hybrid DFT (HSE06) predicts that CaMg2PAs (P3m1) has a computed widest gap near the Fermi level of 2.028 eV and a computed gap between filled and empty levels of 2.028 eV.

DFT (LDA) predicts that an ultrathin sheet of Sn₃S₃Se₂Te (Cm) (2 layers) (remark: doubtful) has an ionization energy of 5.9 eV.

hybrid DFT (HSE06) predicts that Al substituting for Ga in SrMgPd2Ga (I-4m2) (1 in 5) has a density of states within about 0.4 eV of the Fermi level of 0.392 states/eV per atom.

PET-OMAD-S (machine-learned potential) gives the point defect Sn_{Ga} in In₂GaP₂As (I-4m2) (1 in 5) a substitution energy of 0.6 eV.

LAK predicts that the (010) facet of Pb₃S₂Se (P2₁/m) (8.4 Å film) has an electron affinity of 3.0 eV.

hybrid DFT (HSE06) predicts that the (010) facet of TiV₂C₂ (titanium vanadium carbide) (Immm) (6.0 Å film) has a density of states within about 0.2 eV of the Fermi level of 0.419 states/eV per atom.

DFT (PBEsol) gives the point defect Li_{Mg} in MgLa₂SiO₆ (I4/m) (1 in 4) (remark: doubtful: the moment doesn't fit the electron count, so bands are partly filled on this k-mesh) a net spin moment of the cell of 0.602 μB and a largest spin moment on one atom of 0.032 μB.

DFT (r2SCAN) predicts that the (100) facet of SrRh₂Al₂ intermetallic (P4/nmm) (8.6 Å film) has a work function of 3.7 eV.

rVV10 gives the point defect Sb_{Se} (site 2 of 4) in ordered W₀.₅Mo₀.₅S₀.₅SeTe₀.₅ (P3m1) (1 in 12) (remark: doubtful) a net spin moment of the cell of 0.455 μB and a largest spin moment on one atom of 0.058 μB.

r2SCAN+SOC predicts that the (100) facet of YPt₂Si (yttrium platinum silicide) (Pnma) (3.6 Å film) (remark: doubtful) has a density of states within about 0.2 eV of the Fermi level of 0.599 states/eV per atom.

DFT (r2SCAN) gives Ca₄Mg₂CoRh₃ intermetallic (C2) an energy of formation of -0.3 eV/atom.

DFT (PBEsol) gives ordered MnPt₅As₀.₅P₀.₅ (I4/mmm) a Young's modulus (Hill average) of 218.2 GPa, a highest zone-centre vibration of the computed cell of 318.8 cm⁻¹, a Poisson's ratio (Hill average) of 0.344, a longitudinal speed of sound in a polycrystal of 4.484 km/s, a transverse speed of sound in a polycrystal of 2.188 km/s and an elastic Debye temperature of 295.7 K.